Simulation summary

- pristine Cu(100), ordered monolayer of the phosphonic acid C4H11O3P (R-PO(OH)2 → RPO3H* + ½ H2, R = butyl), grafting density 3.94 molecules/nm², 1 per simulation cell: optB88-vdW on rev-vdW-DF2 geometries (remark: not checked against measurements; noisy by about 0.05 eV) bare-surface work function Φ$_{0}$ 4.82 eV
- bare Mo(110), ordered monolayer of the thiol C10H5F17S (R-SH → RS* + ½ H2, R = 1H,1H,2H,2H-perfluorodecyl), 2.86 molecules per nm², 1 per cell: optB88-vdW on rev-vdW-DF2 geometries (remark: not checked against measurements; noisy by about 0.05 eV) bare-surface work function Φ$_{0}$ 4.84 eV